{"formula": "GaN(10-10) facet whose top Ga atoms each carry one OH and whose top N atoms each carry one H", "case": "etch step *Ga + *NH2 + HF(g) → *Ga-F + NH3(g) (HF turning NH2 into NH3; once the site has reacted with 1 HF), 0.99 nm² supercell", "xc": "HSE06-D3(BJ)//r2SCAN+rVV10", "remark": "not checked against measurements; a higher saddle may lie on the way; the saddle covers only a later part of the step", "forward barrier from the adsorbed state [eV]": 1.24, "relative TS energy (separated reactants = 0) [eV]": 0.54}
{"formula": "breaking of the Zr-O bond in a cluster model of ZrO2, Zr(OH)3-OZr(OH)3, on reaction with H3PO4 in the aqueous phase", "case": "3 additional explicit waters, etchant concentration 1 mol/L, via initial coordination of the entering group to the metal", "xc": "ωB97M-V/C-PCM//B3LYP-D4", "remark": "this method missed its lab check; includes the metal's uptake of water; the metal may hold too few waters; forms with a further bridge, which can be much lower, were left out", "G_rel of the reactant complex (RC) at 25 °C, with the infinitely separated reactants set to zero [kJ/mol]": -112.6, "free energy of the Zr–O bond-forming transition state TS1 relative to the isolated reactants at 25 °C [kJ/mol]": -99.0, "relative Gibbs energy of intermediate 1 (bond intact, new group other than H2O on the metal center, 25 °C, separated reactants = 0) [kJ/mol]": -161.0, "Gibbs free energy change ΔG on going from the separated reactants to the second TS (Zr–O bond formation) at 25 °C [kJ/mol]": -95.4, "G_rel of intermediate 2 after coordination of a new non-water ligand to the metal and before bond cleavage (25 °C, reference: separated reactants) [kJ/mol]": -139.5, "relative free energy of TS3 (2 H transfers, 25 °C, isolated reactants = 0) [kJ/mol]": -85.3}